r²SCAN+U+rVV10 predicts that MnZrBr6 (space group P-31c) has a conduction-band density-of-states effective mass of 9.7 m₀, an effective density of states for electrons at T = 300 K of 7.6e+20 cm^-3, an energy separation to the next conduction band of the same spin of 0.01 eV, a valence-band hole effective mass of 8.8 m₀, a hole DOS effective mass of 15 m₀ and an effective valence band density of states (300 K) of 1.5e+21 cm^-3.
r2SCAN meta-GGA predicts that Mg<sub>2</sub>IrSn<sub>2</sub> (space group C2/m, #12) (remark: elastically unstable) has an elastic stiffness C11 of 120 GPa, an elastic stiffness C12 of 50.2 GPa, an elastic stiffness C13 of 46.2 GPa, an elastic stiffness C22 of 68.6 GPa, an elastic stiffness C23 of 55.3 GPa and an elastic stiffness C33 of 69.6 GPa.
r2SCAN meta-GGA gives Mg6AuIn (space group P-6m2) a width of the hyperbolic region of 0.00 eV and an average interband dielectric loss factor ε″ over the 800–2500 nm band of 68.
r²SCAN+rVV10 gives FrCmCl<sub>4</sub> (space group P-1, #2) a ΔH<sub>f</sub> of -2.54 eV/atom.
r2SCAN meta-GGA gives Y<sub>2</sub>NiPt (space group P2<sub>1</sub>/m, #11) a V/N of 21.2 Å3/atom.
r2SCAN meta-GGA gives LaP<sub>3</sub>O<sub>9</sub>·3H<sub>2</sub>O (space group P-6, #174) a mean La Bader volume of 17.5 Å³, a mean H Bader volume of 2.1 Å³, a mean P Bader volume of 2.9 Å³ and a mean O Bader volume of 16.3 Å³.
r2SCAN meta-GGA gives Ti<sub>4</sub>PSe<sub>5</sub> (space group C2/m, #12) an elastic stiffness C44 of 46.2 GPa, an elastic stiffness C55 of 37.6 GPa, an elastic stiffness C66 of 47.8 GPa, an elastic stiffness C15 of 3.9 GPa, an elastic stiffness C25 of -7.8 GPa and an elastic stiffness C35 of -8.6 GPa.
r²SCAN+rVV10 gives Na<sub>2</sub>Tl<sub>2</sub>P<sub>2</sub>Se<sub>6</sub> (space group C2/m, #12) a thallium 6s occupation number per atom of 1.9, a mean energy of the filled thallium 6s states measured from the valence band edge of -4.41 eV, a thallium 6p occupation number per atom of 1.0, a phosphorus 3p occupation number per atom of 3.0, a selenium 4p occupation number per atom of 4.5 and a mean energy of the filled selenium 4p states measured from the valence band edge of -2.07 eV.